Computed values

Within DFT (PBE), KAu3S2 [C2/m] is found to have an average electron effective mass of 0.37 mₑ.
Within DFT-LDA, Mg3GeO4 [Cm] is found to have an average electron effective mass of 0.40 mₑ.
Within r2SCAN meta-GGA, Zr2Si3C5 [P3m1] (remark: doubtful) is found to have an average electron effective mass of 1.75 mₑ.
Within revTPSS, SnSi2O6 [C2] (-2.4% biaxial strain in (001), no Poisson relaxation) is found to have an average electron effective mass of 0.55 mₑ.
Within RPBE, GeSi2N4 [Pm] is found to have an average electron effective mass of 0.42 mₑ.
Within DFT (PBEsol), sinoite (disilicon dinitride oxide) (-2.4% uniaxial deformation along [100]) is found to have an average electron effective mass of 0.64 mₑ.
Within r2SCAN meta-GGA, Pb2ZrHfO6 [P4mm] is found to have an average electron effective mass of 0.33 mₑ.
Al5B2P7 [Imm2] ((001) plane strained biaxially by -1.5%) was studied in DFT (PBEsol), where its average electron effective mass equals 0.39 mₑ.
GaTaO4 (gallium tantalate) [Cmc2_1] was studied in DFT (PBE), where its average electron effective mass equals 0.67 mₑ.
Within DFT (PBE), TiSn3S8 [R-3m] is found to have an average electron effective mass of 0.63 mₑ.
WSeTe [P-6m2] ((0001) plane strained biaxially by -1.5%) was studied in PBE+D3(BJ), where its average electron effective mass equals 0.36 mₑ.
Within DFT-LDA, CaCdS2O8 [Amm2] is found to have an average electron effective mass of 0.53 mₑ.
Al5PAs4 [I-4] was studied in DFT-LDA (remark: doubtful), where its average electron effective mass equals 0.31 mₑ.
Sc5GaN6 [C2/m] was studied in r2SCAN meta-GGA, where its average electron effective mass equals 0.30 mₑ.
When unstrained BaTiO3 (P4mm) is measured, the electron mass is 6.5 m_e. rhombohedral barium titanate (-1.5% uniaxial deformation along [0001]) was studied in revPBE, where its average electron effective mass equals 0.90 mₑ.
Within PBE+D3(BJ), W2Se3Te [P-6m2] (P3m1 order with 15% unlike pairs) (remark: doubtful) is found to have an average electron effective mass of 0.56 mₑ.
GeSi3O8 [C2] (-0.8% uniaxial deformation along [010]) was studied in r2SCAN meta-GGA, where its average electron effective mass equals 0.58 mₑ.
TiSiO4 (titanium orthosilicate) [F-43m] (at the lattice parameters of SnSiO4) was studied in DFT (PBEsol), where its average electron effective mass equals 4.41 mₑ.
TiSiC2 [P3m1] ((0001) plane strained biaxially by +1.2%) was studied in GLLB-SC (remark: doubtful), where its average electron effective mass equals 0.39 mₑ.
CsH2AsO4 (cesium dihydrogen arsenate) [P2_1/m] (uniaxially strained by +1% along [100], zero transverse strain) was studied in DFT (PBE), where its average electron effective mass equals 0.56 mₑ.
Within DFT (PBEsol), MgCdZnS3 [P3m1] is found to have an average electron effective mass of 0.17 mₑ.
La2Ti2O7 (lanthanum dititanate) [Cmc2_1] ((001) plane strained biaxially by -0.75%) was studied in rev-vdW-DF2, where its average electron effective mass equals 1.68 mₑ.
Within DFT (PBE), Hf3ZrO8 [I-42m] is found to have an average electron effective mass of 0.81 mₑ.
Within WC, ScInO3 [R3c] is found to have an average electron effective mass of 0.39 mₑ.
ZrTiO4 (zirconium titanate) [Pc] (-0.75% uniaxial deformation along [100]) was studied in DFT (PBEsol) (remark: doubtful), where its average electron effective mass equals 1.82 mₑ.
Ta2O5 (tantalum pentoxide) [Cmmm] ((010) plane strained biaxially by -1.5%) was studied in LAK (remark: doubtful), where its average electron effective mass equals 0.44 mₑ.
Within r2SCAN+D3(BJ), BiSb3SeTe5 [Cm] is found to have an average electron effective mass of 0.13 mₑ.
La4Y2O9 [R3] was studied in DFT (PBEsol), where its average electron effective mass equals 1.11 mₑ.
Within DFT (PBEsol), MgZnIr4O8 [F-43m] (remark: doubtful) is found to have an average electron effective mass of 0.46 mₑ.
Within DFT (PBEsol), Ga8SnGeO16 [P-1] (-3% biaxial strain in (010), no Poisson relaxation) is found to have an average electron effective mass of 0.29 mₑ.
CuBiO2 [Immm] (-2.25% biaxial strain in (010), no Poisson relaxation) was studied in r2SCAN meta-GGA, where its average electron effective mass equals 0.36 mₑ.
SnGe2Si3N8 [C2] (-2% biaxial strain in the (001) plane) was studied in WC, where its average electron effective mass equals 0.37 mₑ.